Calculated properties

Ta$_2$MoC$_2$Si [I4mm, #107] by r2SCAN+SOC -> N(E) within ~0.2 eV of E$_F$ 0.457 states/eV per atom
SrMgAg$_2$In$_2$ [P$\bar{3}$m1, #164] by HSE -> N(E) within ~0.2 eV of E$_F$ 0.371 states/eV per atom
C3GeSi6 [R3m] by HSE -> N(E) within ~0.2 eV of E$_F$ 0.127 states/eV per atom
Ti3MoCN [#44] by HSE -> N(E) within ~0.2 eV of E$_F$ 0.317 states/eV per atom